Calculated properties

Ba₂MgS₃ [P-3m1] by PET-OMat-S (machine-learned potential) → volume 27.8 Å³ per atom
Ag₂Si [P4/nmm] by r2SCAN → volume 17.3 Å³ per atom